First-principles data

Within r2SCAN meta-GGA, orthorhombic KScRu2O6 (Amm2) is found to have a density of states within about 0.2 eV of the Fermi level of 0.343 states/eV per atom, a spin polarisation near the Fermi level of -59.98 % and a largest spin moment on one atom of 1.410 μB.